Simulation summary

decomposition reaction Ru(CO)5(g) → Ru(s) + 5CO(g) by optB88-vdW//rev-vdW-DF2 (remark: this method missed its lab check, putting depositions too far uphill) -> ΔEel for the reaction 3.33 eV, Gibbs reaction energy at 200 °C, all gases at 1 bar each 0.40 eV, Gibbs reaction energy at 300 °C, all gases at 1 bar each -0.15 eV, Gibbs reaction energy at 400 °C, all gases at 1 bar each -0.70 eV
the reaction 3 Mo(CO)6(g) + 1/2 Si2H6(g) → Mo3Si(s) + 18 CO(g) + 3/2 H2(g) by rev-vdW-DF2 (remark: this method missed its lab check, putting depositions too far uphill) -> ΔEel for the reaction 13.74 eV, Gibbs reaction energy at 200 °C, all gases at 1 bar each 1.99 eV, Gibbs reaction energy at 300 °C, all gases at 1 bar each -0.24 eV, Gibbs reaction energy at 400 °C, all gases at 1 bar each -2.44 eV